{"formula": "Fe3Rh2", "sg": "P4/mmm", "xc": "r2SCAN", "average Bader volume of Fe [Å³]": 10.8, "average Bader volume of Rh [Å³]": 16.4}
{"formula": "TiWGe", "sg": "Pnma", "xc": "r2SCAN", "average Bader volume of Ti [Å³]": 10.7, "average Bader volume of W [Å³]": 18.4, "average Bader volume of Ge [Å³]": 18.3}
{"formula": "Ag3Al4", "sg": "Imm2", "xc": "r2SCAN", "average Bader volume of Ag [Å³]": 19.8, "average Bader volume of Al [Å³]": 13.8}
{"formula": "Ba6Sb2I3Br", "sg": "C2/m", "xc": "r²SCAN+rVV10", "average Bader volume of Ba [Å³]": 31.5, "average Bader volume of Sb [Å³]": 57.8, "average Bader volume of I [Å³]": 53.8, "average Bader volume of Br [Å³]": 42.0}
{"formula": "RbEuGeS4", "sg": "P21", "xc": "r²SCAN+rVV10", "average Bader volume of Rb [Å³]": 28.3, "average Bader volume of Eu [Å³]": 18.0, "average Bader volume of Ge [Å³]": 12.2, "average Bader volume of S [Å³]": 32.0}
{"formula": "TiNi4Ga", "sg": "C2/m", "xc": "r2SCAN", "average Bader volume of Ti [Å³]": 8.9, "average Bader volume of Ni [Å³]": 12.2, "average Bader volume of Ga [Å³]": 12.3}
{"formula": "monoclinic RbH2PO4", "sg": "P2_1/m", "xc": "r2SCAN", "average Bader volume of Rb [Å³]": 26.6, "average Bader volume of H [Å³]": 1.2, "average Bader volume of P [Å³]": 2.9, "average Bader volume of O [Å³]": 18.1}
{"formula": "VMoCrMn", "sg": "F-43m", "xc": "r2SCAN", "average Bader volume of V [Å³]": 10.6, "average Bader volume of Mo [Å³]": 16.5, "average Bader volume of Cr [Å³]": 12.2, "average Bader volume of Mn [Å³]": 13.2}
{"formula": "RbK5Cl6", "sg": "C2/m", "xc": "r²SCAN+rVV10", "average Bader volume of Rb [Å³]": 27.8, "average Bader volume of K [Å³]": 21.5, "average Bader volume of Cl [Å³]": 39.4}
{"formula": "LaAuZn3", "sg": "Cmcm", "xc": "r2SCAN", "average Bader volume of La [Å³]": 22.8, "average Bader volume of Au [Å³]": 26.2, "average Bader volume of Zn [Å³]": 16.9}
{"formula": "Sr2PdAgAl4", "sg": "Amm2", "xc": "r2SCAN", "average Bader volume of Sr [Å³]": 20.9, "average Bader volume of Pd [Å³]": 34.2, "average Bader volume of Ag [Å³]": 32.0, "average Bader volume of Al [Å³]": 19.2}
{"formula": "RaMn(PO4)2", "sg": "C2/m", "xc": "r²SCAN+U", "average Bader volume of Ra [Å³]": 28.4, "average Bader volume of Mn [Å³]": 6.5, "average Bader volume of P [Å³]": 2.8, "average Bader volume of O [Å³]": 14.9}
{"formula": "EuCd2As2", "sg": "P-3m1", "xc": "r²SCAN+rVV10", "average Bader volume of Eu [Å³]": 20.7, "average Bader volume of Cd [Å³]": 21.5, "average Bader volume of As [Å³]": 29.8}
{"formula": "Y3Au4Sn2Si2", "sg": "Immm", "xc": "r2SCAN", "average Bader volume of Y [Å³]": 16.1, "average Bader volume of Au [Å³]": 25.0, "average Bader volume of Sn [Å³]": 21.7, "average Bader volume of Si [Å³]": 20.3}
{"formula": "BiGeF7", "sg": "P2_1", "xc": "r2SCAN", "average Bader volume of Bi [Å³]": 16.1, "average Bader volume of Ge [Å³]": 5.4, "average Bader volume of F [Å³]": 14.4}
{"formula": "NiIrSe4", "sg": "P2/m", "xc": "r²SCAN+rVV10", "average Bader volume of Ni [Å³]": 10.9, "average Bader volume of Ir [Å³]": 17.0, "average Bader volume of Se [Å³]": 21.5}